Computed values

O-site N in amorphous Ga-Zn mixed oxide ([Ga]:[Zn] = 5:1), at an O site with original Ga–O bond lengths of 1.83, 1.86 and 1.93 Å / HSE06 (remark: a learned potential made the glass; not checked against measurements, and a related check on crystals missed; a single hole may be bound too weakly; one site in one model) / (+/0) thermodynamic transition level below the conduction band edge 1.62 eV / (+/0) thermodynamic transition level above the valence band edge 1.76 eV